crystal; space group; functional; shear elastic modulus [GPa]; Young's modulus [GPa]
Ti2Sn3O10; Cmm2; r2SCAN+rVV10; 105; 272
Sr2AlO3F; P4/nmm; DFT-r2SCAN; 67; 168